Within PBE, the manganese ruthenium oxide MnRuO₃ (space group R3c, no. 161) is found to have a lattice constant a of 5.007 angstrom, a c lattice constant of 14.28 angstrom, a volumetric mass density of 6.553 g/cm^3, a mean nearest-neighbour distance of 1.962 angstrom and a Mn–neighbour distance averaged over the 6 closest atoms of 2.027 angstrom.
A neutral Si-on-Ge antisite in SiGe (space group P-3m1) (36-atom cell, Si-rich) was studied in PBE (remark: doubtful), where its formation enthalpy equals 0.1 eV.
ZnHfO3 (space group R3c) was studied in MACE-MPA-0 (machine-learned potential) (remark: doubtful), where its cell volume per atom equals 12 A^3/atom.
Within HSE06, SnWO5 (space group Cm) is found to have a calculated widest gap in the density of states around EF of 3.632 eV and a calculated electronic gap between occupied and empty levels of 3.632 eV.